| compound | case | functional | remark | result |
|---|---|---|---|---|
| (100) LiF surface | ligand transfer F* + Hhfac → hfac* + HF, which hands hfac to a top Li atom (originally bonded to 5 F), 1.18 nm² slab cell | ωB97M-V//r2SCAN+rVV10 | r2SCAN+rVV10 missed its lab check on barriers; a lower path may exist; no saddle was found; the barrier may be largely the molecule's release from another site; the product has a lower form | energy barrier from the adsorbed state 1.86 eV |
| SiH₃SiH₂SiH₂ on TaSi₂(10-12) with Si termination and an Br precoverage of 7.9 per nm² | slab cell with a surface area of 1.53 nm² | RPBE//rev-vdW-DF2 | the same calculation in rev-vdW-DF2 missed its lab check on clean surfaces; the surface itself rearranges; the layer rearranges into a higher form than its reference, and a lower one may exist; an adsorbed state may be short-lived; the layer has a lower arrangement that the search missed; may include a further rebuilding of the surface | change in adsorption energy relative to the clean surface (positive = weaker binding) 1.71 eV |
| InAs (F-43m) with Hg on 3.12% of the In sites (5.6×10²⁰ cm⁻³) | periodic array of neutral dopants, at the undoped r2SCAN+rVV10 lattice, no spin-orbit coupling | DFT-r2SCAN | not checked against measurements | number of valence-band holes per acceptor 1 |
| α-cristobalite SiO2(101) with 4.9 single silanols per nm² | band of the Si-O stretch of OH bonded to Si (mixed with the bend of OH bonded to Si; motion of the slab's own bonds; the 2nd highest in wavenumber of 3 such; one mode per cell) at the reacting site after the step O-HfBr3* + H → O-HfBr2* + HBr (earlier: HfBr4 binds at O-H and loses Br as HBr), 1.6 nm² cell | rev-vdW-DF2 | the product may have lower forms | average length of the bonds undergoing the stretching vibration 1.645 angstrom |
| pristine Ni(111) | ordered monolayer of the sulfonic acid C8H18O3S (R-SO3H → RSO3* + ½ H2, R = octyl) | BEEF-vdW on rev-vdW-DF2 geometries | this kind of calculation missed its lab check | grafting density σ with minimum energy per molecule (σ = 3.21, 3.85 or 4.81) 3.21 molecules/nm² |
| bare, unpassivated (10-10) AlN | N atom (in C2H8NSi; bonded to 2 C and Si, and to Al of the surface) of reacted SiH3(NMe2) (split into C2H8NSi (on Al and N) and H (on Al)), adsorption density 1.08 nm⁻² | r2SCAN+rVV10 | other products may be lower | d(N–C) 1.49 angstrom; d(N–Si) 1.86 angstrom; r(N_ads–Al_surf) 2.01 angstrom; z coordinate relative to the highest non-hydrogen atom of the slab without adsorbate 1.8 angstrom |
| a shorted capacitor of wurtzite ZnO (0001) between CoAl(110) electrodes | 8 cation planes thick, CsCl-type CoAl strained to fit the film, single domain | r2SCAN+rVV10 | the same calculation in HSE06 missed its lab check; an interface reacted; carriers spilled into the film in r2SCAN+rVV10, so barriers and fields reflect a pinned band edge, not the interface | electron Schottky barrier height with polarization pointing away from the interface -0.99 eV; conduction-band offset from the electrode Fermi level (P toward the interface) 0.21 eV; hole injection barrier at the electrode from which the polarization points away 2.18 eV; Φp (P pointing toward the interface) 0.97 eV |
| fluorinated α-Al2O3(0001), with 15.3 bridging F per nm², then modified (O replaced by 2 F: 2.9 per nm²) | recoil ejection of AlF from the surface, 1.37 nm² cell, 0 K, initial velocity along the outward normal given to the whole AlF unit, which is anchored by 5 Al-F bonds and whose Al sits 1.35 Å below the top atom | RPBE on r2SCAN geometries | not checked against measurements | rigid separation energy of neutral AlF from the surface (no atoms relaxed) 11.79 eV |